Ba2BiO3I in C2/m / r2SCAN+rVV10 / crystal density 5.90 g/cm³ / atomization energy per atom 4.60 eV atom⁻¹